Computed values

adsorbate-free W(110), surface W atom (bonded to 10 W, and to C of the adsorbate; 0.1 Å above the adsorbate-free surface's top heavy atom) beside intact adsorbed 1,3-dimethylimidazol-2-ylidene, adsorption density 0.88 nm⁻²
functional: RPBE ΔSCF on r2SCAN+rVV10 geometries
remark: its lab check passed, but had no case like this
Fermi-referenced W 4f7/2 XPS binding energy calibrated to a single measured peak: 31.18 eV
W 4f7/2 core-level shift with respect to the substrate line: -0.22 eV